Simulation summary

According to r²SCAN, CdCrO3(SO4) in P-1, triclinic has a bulk modulus of 23 GPa. At the r²SCAN level, OsZn5 in P6_3/mmc, hexagonal shows a bulk modulus of 130 GPa. At the r²SCAN level, cubic Laves phase SrPt2 shows a bulk modulus of 131 GPa. According to r²SCAN, SrF2 in P4/nmm, tetragonal has a bulk modulus of 69 GPa. In the lab, SrF2 (Fm-3m) shows a bulk modulus of 71.4 GPa (220 K). At the r²SCAN level, VW4C5 in R-3m, rhombohedral shows a bulk modulus of 378 GPa. According to r²SCAN, OsIr4Cu3 in P-6m2, hexagonal has a bulk modulus of 276 GPa. According to GGA-PBE, HoPt2Ge2 in P4/nmm, tetragonal has a bulk modulus of 120 GPa. At the r²SCAN level, KAuSb in P6_3/mmc, hexagonal shows a bulk modulus of 33 GPa. According to r2SCAN+U, cubic perovskite KNiF3 has a bulk modulus of 86 GPa. In experiments on it, the bulk modulus is 83.41 GPa (perovskite, 298 K, isothermal, ultrasonic pulse). At the r²SCAN level, NbS in Pnma (no spin) shows a bulk modulus of 130 GPa. According to r²SCAN, CsPdBr3 in Pm-3m, cubic has a bulk modulus of 40 GPa. At the r²SCAN level, Rb2NiF6 in P-3m1, trigonal shows a bulk modulus of 29 GPa. According to r2SCAN+rVV10, AlB3O6 in P21/c has a bulk modulus of 76 GPa. At the GGA-PBE level, WCr3B4 in Imm2, orthorhombic (non-spin-polarized) shows a bulk modulus of 310 GPa. According to GGA-PBE, Dy2Ni3B6 in Cmmm, orthorhombic has a bulk modulus of 189 GPa. At the r²SCAN level, Li3SbO4 in I4/mmm, tetragonal shows a bulk modulus of 98 GPa. According to GGA-PBE, ordered NaI0.25Cl0.75 in P6_3/mmc, hexagonal has a bulk modulus of 16 GPa. According to r2SCAN+rVV10, LaRhSi in P2_13, cubic has a bulk modulus of 109 GPa. At the GGA-PBE level, Sm2ScN3 in P-3m1 shows a bulk modulus of 158 GPa. According to GGA-PBE, LaNi2Zn3 in P6/mmm, hexagonal has a bulk modulus of 95 GPa. At the r²SCAN level, Ni3PtSi2 in P-62m (no spin) shows a bulk modulus of 216 GPa. At the r²SCAN level, SrRu2Si2 in I4/mmm, tetragonal (non-spin-polarized) shows a bulk modulus of 78 GPa. According to r²SCAN, Cr2SiO5 in I41/amd has a bulk modulus of 211 GPa. According to r²SCAN, CaAlN in P4/nmm, tetragonal has a bulk modulus of 88 GPa.